Simulation summary

* Eu2CdN2 (I4/mmm, tetragonal): r2SCAN meta-GGA largest local moment 6.32 μ_B, μ_0M_s 0.00 T, absolute value of the spin polarization at EF 0.0 %, energy of the lowest non-ferromagnetic order relative to the ferromagnetic state -2 meV per magnetic atom
* MoPt2Si3 (Pmc2_1, orthorhombic): DFT (PBE) incompressibility 193 GPa